Simulation summary

- SrGaAs (space group P3m1): PBEsol lowest optical phonon at the zone centre (negative if imaginary) 120.1 cm⁻¹
- Si2Se3S (space group Fmm2): r2SCAN (remark: doubtful: it relaxed to a cell whose proportions differ from the given one's by over 8%) lowest optical phonon at the zone centre (negative if imaginary) -245.0 cm⁻¹
- RuRhPt₂Al₄ (space group P4mm): PBEsol lowest optical phonon at the zone centre (negative if imaginary) 74.03 cm⁻¹
- GeSn6C (space group P3m1), +1.2% biaxial strain in the (0001) plane: PBEsol lowest optical phonon at the zone centre (negative if imaginary) 24.13 cm⁻¹